Calculated properties

With ωB97X-D3(BJ), we obtain for gaseous Y(tBu)Cl2⁻ (doublet, anion of: (tert-butyl)dichloroyttrium) an yttrium–carbon distance (centre to ligand) of 2.327 angstrom, an yttrium–chlorine distance (centre to ligand) of 2.519 angstrom, a θ_min(C–Y–Cl) of 105 degrees, a largest angle subtended at Y by C and Cl of 106 degrees and a bond angle ∠(Cl–Y–Cl) of 115 degrees.